compound, symmetry, theory, "volume by a learned potential, on a structure that it relaxed and DFT didn't [Å³ per atom]", "formation energy by a learned potential, on a structure that it relaxed and DFT didn't [eV per atom]", "energy above rivals by a learned potential, on a structure that it relaxed and DFT didn't [meV per atom]"
GdBi11S6O30, "P1, No. 1", "a learned potential, on a structure that the potential relaxed and DFT didn't", 13.87, -1.431, 99